HSE predicts that an O vacancy near the interface of orthorhombic HfO2(100) on amorphous SiO2 (4.5 Å into the orthorhombic HfO2 from interface 2, at a site bonded to 3 Hf) (remark: one site in one model; this method missed its lab check) has a one third of the trace of the 177Hf hyperfine tensor A, atom with the most spin, charge state -1 of -30.2 MHz.

HSE06 ΔSCF on r2SCAN geometries gives an O atom (neighbours Ga at 1.86 Å (which has 4 O), Ga at 1.98 Å (5 O), In at 2.18 Å (6 O), In at 2.26 Å (5 O); 3.97 Å from the defect) at an O vacancy (charge 0; the missing O was bonded to 2 In and 1 Ga; nearest metals In at 1.7 Å, In at 1.9 Å, Ga at 2.6 Å, Ga at 3.1 Å and Ga at 3.4 Å) in amorphous oxide with a metal composition of In:Ga:Zn = 3:2:1 (remark: not checked against measurements; a learned potential made the glass) an O 1s core-level shift (CLS) from the mean O binding energy in the pristine film of 0.06 eV.

PBEsol on r2SCAN geometries gives Pd migration by the vacancy mechanism in NbC (space group Fm-3m) (on C's site, paired with a vacancy of C) (remark: the same calculation in r2SCAN missed its lab check; the ideal crystal is unstable in this method) an activation energy for diffusion with a frozen-in vacancy concentration of 3.00 eV.

DD-PBE0 on HSE06 geometries gives the Al_Hf–Nb_Hf center in monoclinic HfO2 (charge -1, spin 1/2, about C1 symmetry, nucleus: Al with 6 O at 1.85 to 2.11 Å, part of the defect, 3.77 Å from the atom with the most spin) (remark: the isotropic part lacks core polarization) an a_iso(²⁷Al) of 3.01 MHz and a b(²⁷Al) = (A_∥ − A_iso)/2 of 0.49 MHz.